Computed values

NbS2, As substituting for S in a sheet, 1 in 24
functional: r2SCAN meta-GGA
unit cell dimension a: 3.409 angstrom
thickness d from the bottommost to the topmost atom: 3.334 angstrom
doped-site bond distance d_avg, averaged over the 3 nearest neighbours: 2.601 angstrom
per-atom area change ΔA/A0: 0.878 %